amorphous HfO2 with 6.7 OH per nm², then with OH replaced by Cl at 5.0 per nm², recoil ejection of Cl from the surface, momentum imparted along the outward normal to Cl lying 2.01 Å below the uppermost atom and held to the surface by 3 Cl-Hf bonds, 1.19 nm² surface cell at 0 K / HSE06 on r²SCAN geometries (remark: not checked against measurements; a learned potential made the glass) / unrelaxed removal energy of neutral Cl (all atoms fixed): 5.50 eV
(100) surface of molybdenum, initially bare, with 1.3 sulfur atoms added per square nanometer, recoil ejection of S from the surface, sulfur at the very top of the slab, attached through 5 S–Mo bonds, recoiling perpendicularly outward, 0 K, 0.79 nm² cell / r²SCAN+rVV10 on r²SCAN geometries (remark: the same calculation in r2SCAN missed its lab check on differences between elements' cohesive energies; r2SCAN probably overstates the slab's magnetism) / unrelaxed removal energy of neutral S (all atoms fixed): 7.12 eV
H-saturated Si(110) (one H per surface Si) after addition of 9.6 H/nm², recoil ejection of SiH3 from the surface, surface-normal impulse toward the vacuum on all of SiH3, linked to the slab by 1 Si–Si bond, its Si located 2.44 Å below the uppermost atom, 1.25 nm² cell at 0 K / DFT (r2SCAN) (remark: this method missed its lab check on differences between elements' cohesive energies) / rigid separation energy of neutral SiH3 from the surface (no atoms relaxed): 3.18 eV
TiN (100) (bare starting surface, added fluorine coverage 8.4 nm⁻²), recoil ejection of TiF from the surface, TiF with 5 Ti-N bonds to the surface given a translational kick straight out along the normal, its Ti starting 1.77 Å under the highest atom, in a 0.71 nm² cell at 0 K / PBEsol on r²SCAN geometries (remark: not checked against measurements) / rigid separation energy of neutral TiF from the surface (no atoms relaxed): 9.14 eV